* TeAsCl [P3m1], sheet, 1 layer: HSE06+D3(BJ) (remark: doubtful) electron affinity 3.38 eV
* Sc2Rh5GaB2 [P4/mbm]: PBEsol density of states within about 0.4 eV of the Fermi energy 0.303 states/eV per atom
* La4AlSbSeS [P-1]: vdW-DF2 calculated band gap 0.00 eV
* Ti2CN [P-1], point defect Si_C (site 1 of 2), substituted fraction x = 1/6: r2SCAN density of states within about 0.4 eV of the Fermi energy 0.330 states/eV per atom
* Mo2AlSiGe2 [Amm2]: r2SCAN mass per unit volume 7.453 g/cm3, average nearest-neighbor distance ⟨d_NN⟩ 2.657 Å, average distance from Al to its 10 nearest neighbors 2.694 Å, average distance from Si to its 10 nearest neighbors 2.697 Å
* YAuCuIn(110) slab [F-43m], thickness t = 9.5 Å: PBEsol work function 3.80 eV
* TiCoSi4(11-20) slab [R-3m], thickness t = 7.2 Å: HSE06 (remark: doubtful: it includes the strain energy of another functional's geometry) E_surf 1.94 J m-2
* La2Co3NiSi4 [P-4m2], point defect Ni_Co (q = 0) (site 1 of 3), cell size N_atoms = 30: HSE03 density of states within about 0.4 eV of the Fermi energy 0.428 states/eV per atom, spin polarization near E_F 3.45 %, total spin moment per cell 12.22 Bohr magnetons, maximum local spin moment 1.644 Bohr magnetons